Calculated properties

DD-PBE0 on HSE06 geometries run on Si-I, pair made of iron at an interstitial site and substitutional boron (Fe_i–B_Si), charge 0, spin 3/2, about C3v symmetry, nucleus: Fe with 1 B at 2.26 Å and 9 Si at 2.40 to 2.81 Å, part of the defect and with the most spin finished: site spin magnetisation (Voronoi-cell integration) = 2.470 electrons